Calculated properties

crystal, space group, system, functional, remark, result
gaseous NbF5(PH3), -, name: pentafluoro(phosphine)niobium, binary-encounter-Bethe (BEB) theory on G0W0 levels//ωB97X-D3(BJ), not checked against measurements, maximum total ionisation cross section by electron impact 13.9 Å²; incident electron energy at maximum ionization cross section 102 eV
H transfer to the surface (Si3H8* → SiH3SiHSiH3* + H*) on the Si-terminated NiSi2(111) slab with a preadsorbed Cl layer of 8.7 atoms nm⁻², -, 1.15 nm² cell, rev-vdW-DF2, this method missed its lab check on clean surfaces' barriers; the surface itself rearranges, "E_TS − E_IS, with the adsorbed reactant as initial state 1.73 eV; E_a of the reverse step, with the products adsorbed apart as the reference 0.89 eV; apparent activation energy relative to the gas-phase reactant 1.36 eV; transition-state destabilization relative to the clean surface, both energies referenced to the gas (positive = less stable) 1.39 eV"
cubic Y2O3, "Ia-3, No. 206", "hydrogen interstitial complexed with an oxygen vacancy, charge +1", r2SCAN, the H fills the vacancy, net Bader charge of one yttrium atom located 2.3 Å from the centre of the defect 2.16 e; average Bader charge of 3 Y atoms 2.4 Å from the defect center 2.17 e; net Bader charge of one oxygen atom located 2.8 Å from the centre of the defect -1.47 e; average Bader charge of 3 O atoms 2.9 Å from the defect center -1.47 e; net Bader charge of one oxygen atom located 3.1 Å from the centre of the defect -1.47 e; net Bader charge of one oxygen atom located 3.4 Å from the centre of the defect -1.47 e
4H-SiC, -, "osmium-on-silicon substitution, 4H polytype, charge +1, spin 1/2, on the quasi-cubic site of Si, about Cs symmetry, nucleus: Si with 4 C at 1.88 to 1.90 Å, 3.15 Å from the atom with the most spin", PBEsol on HSE06 geometries, -, atomic spin population (Voronoi partitioning) 0.000 electrons
SiO2 on the polar faces of 4H-SiC, -, added N atom (bonded to 2 H at 1.01 to 1.02 Å and 1 C at 1.38 Å; 0.7 Å into the amorphous SiO2 from the interface at the C face (000-1) of 4H-SiC) at a C dangling bond (backed by three Si) with added NH2 (charge +1; spin moment 1 μB; 0.6 Å into the amorphous SiO2 from the interface at the C face (000-1) of 4H-SiC) in a stack, HSE06, one small model of the interface, ground-state intrinsic atomic orbital charge q_IAO of N -0.33 e
amorphous Ga-Zn oxide (Ga:Zn = 1:5), -, "O atom (bonded to 4 Zn; 3.01 Å from the defect) at an O vacancy holding one H (charge +1; as H on metal; the missing O was bonded to 4 Zn; nearest metals Zn at 1.8 Å, Zn at 1.9 Å, Zn at 2.6 Å, Zn at 2.7 Å and Zn at 3.1 Å)", r2SCAN, such values missed their lab check; a learned potential made the glass, ¹⁷O C_Q -1.89 MHz; asymmetry η_Q of the quadrupole coupling tensor 0.69
wurtzite ZnO, "P63mc, No. 186", "potassium-on-zinc substitution, charge 0, spin 1/2, about Cs symmetry, nucleus: Zn with 4 O at 1.96 to 1.99 Å, 3.34 Å from the atom with the most spin, mean of 2 alike", r2SCAN on HSE06 geometries, -, atomic spin population (Voronoi partitioning) 0.001 electrons
OOH* → OH* + O* on Pt(111), -, -, harmonic transition-state theory on rev-vdW-DF2, this method missed its lab check on barriers; no saddle was found on the path, "log10(k_1/s⁻¹), forward step, T = 200 °C 13.0; log10(k_1/s⁻¹), forward step, T = 300 °C 13.1; log10(k_1/s⁻¹), forward step, T = 400 °C 13.1; log10 of the reverse rate constant in s⁻¹ at 300 °C, per site at unit coverages -2.4"